Crystal & Symmetry & Theory & Result \\
\hline
monoclinic K4Mn2O7 & C2/m & r2SCAN+U & net magnetic moment μ 0.0 Bohr magnetons per atom \\
rhombohedral NaBiTe2 & R-3m & r2SCAN shifted to the HSE06 gap with spin–orbit coupling & refractive index extrapolated to infinite wavelength 3.97; electronic dielectric constant 15.8; n at 589 nm 4.50; birefringence in the long-wavelength limit 0.644; refractive-index anisotropy at 589 nm 0.027; direct optical absorption onset E_onset at 1 μm⁻¹ 0.93 eV \\
VRhIr4 & Cmmm & r²SCAN & elastic tensor component C11 555 GPa; elastic tensor component C12 244 GPa; elastic tensor component C13 239 GPa; elastic tensor component C22 541 GPa; elastic tensor component C23 219 GPa; elastic tensor component C33 557 GPa \\
K4Y3InS8 & R-3m & r2SCAN+rVV10 & heat of formation -1.9 eV per atom \\